Calculations on HgMgBr$_{4}$ in R$\bar{3}$m, #166 with optB86b-vdW yield a density of 5.32 g/cm³.
With HSE06, we obtain for GaScO$_{3}$ in P6$_{3}$/mmc, #194 a calculated least direct gap of 4.82 eV.
Calculations on TiNa$_{2}$OBr$_{4}$ in Imm2, #44 with r2SCAN (remark: without LO-TO splitting) yield a top optical phonon of 752 cm⁻¹.
With r2SCAN+rVV10, we obtain for KSbF$_{6}$ in Ia$\bar{3}$, #206 a net moment of 0.00 μB per atom.